Computed values

CaCd2BeTe4 (#82) by r2SCAN+rVV10 → crystal density 4.92 g/cm³, energy above the convex hull of competing phases 141 meV per atom, E_coh 3.06 eV atom⁻¹
HfI2Cl2 (#13), point defect S_{Cl} by the study of a defect (r2SCAN+rVV10, against HSE06's band edges) → defect formation energy for a midgap Fermi level, minimized over the allowed atomic chemical potentials 1.54 eV
Co2Ge (I4/mmm) by r2SCAN → enthalpy of formation 0.10 eV atom⁻¹
Ca3Ag2Ga9 (#71) by r2SCAN → net magnetization 0.00 μB/atom
NaLiCdSnS4 (#13) by HSE06+D3 → calculated band gap Eg 2.27 eV
RbHf3TiN5 (#156) by r2SCAN → mean atomic volume 13.3 Å3/atom
Be2TeSe (#33), point defect H_{i} by the study of a defect (r2SCAN, against HSE06's band edges) → defect formation energy for a midgap Fermi level, minimized over the allowed atomic chemical potentials 1.66 eV
Cu4Hf3S8 (#212) by r2SCAN+rVV10 (remark: with most of the surface rearranged) → ⟨γ⟩_Wulff 0.65 J m⁻², Wulff area fraction of the main facet family 65 %, flatness of the Wulff construction 1, elongation of the equilibrium crystal shape 1, ECS sphericity 0.94, 5 nm particle formation energy -1.065 eV atom⁻¹
PaNi2Ga (#225) by r2SCAN → mean atomic volume 15.8 Å3/atom
RhIr(CN)4 (I4/m) by r2SCAN+rVV10 → bulk elastic modulus 21 GPa
Na2Si2Se5 (Cmcm) by r2SCAN+rVV10 → mean atomic volume 26.3 Å3/atom
CaNi9Al9 (R3m), (0001) surface, no spin by r2SCAN → surface energy per unit area 0.87 J m⁻²
Sc2W3O12 (Pbcn) by r2SCAN → enthalpy of formation -2.79 eV atom⁻¹; vs expt.: formation enthalpy = -4657 kJ/mol
Bi2MgTe4 (#166) by r2SCAN+rVV10 → rigidity modulus 19 GPa, Young's modulus (Y) 47 GPa
BaYGaTaN3 (#11) by r2SCAN → rigidity modulus 31 GPa, Young's modulus (Y) 83 GPa
Hf2AuC (#129), point defect He_{i} by r2SCAN → He binding energy (one added atom) -2.85 eV, relaxation volume of one He interstitial 4.7 Å^3, change in the cell's net magnetic moment due to a single helium interstitial 0.00 μ_B
Ir3Ga (#194), (10-10)-oriented surface by r2SCAN → surface energy per unit area 1.78 J m⁻²
Ba2TiO3(O2) (#19) by r2SCAN → self-trapped hole (STH) binding energy 1.13 eV, energy of the self-trapped hole level above the valence band maximum 2.43 eV
LiYMgBN3 (#156) by r2SCAN → enthalpy of formation -1.25 eV atom⁻¹
InAlSb2 (I-42d), start: r²SCAN by G0W0@r2SCAN → minimum direct G0W0 band gap (r2SCAN starting point) 1.40 eV, r2SCAN-based G0W0 direct–fundamental gap difference 0.00 eV
Mg2Cu3Be (#212) by r2SCAN → mean atomic volume 13.2 Å3/atom
Ni3Ga2Al (#164), (11-20)-oriented surface, no spin by r2SCAN → electron work function 4.85 eV
Na3Ba4SiO (#140) by r2SCAN+rVV10 → bulk elastic modulus 13 GPa
K2Li3MnO4 (P-1) by r2SCAN+U → calculated band gap Eg 1.66 eV